Calculated properties

1. HfCuBi [Pmma]: r²SCAN+rVV10 average volume of hafnium atoms by Bader partitioning 15.6 Å^3, average volume of copper atoms by Bader partitioning 15.6 Å^3, average volume of bismuth atoms by Bader partitioning 36.0 Å^3
2. USe2Cl [Cmcm]: r²SCAN+rVV10 average volume of uranium atoms by Bader partitioning 18.7 Å^3, average volume of selenium atoms by Bader partitioning 28.5 Å^3, average volume of chlorine atoms by Bader partitioning 25.8 Å^3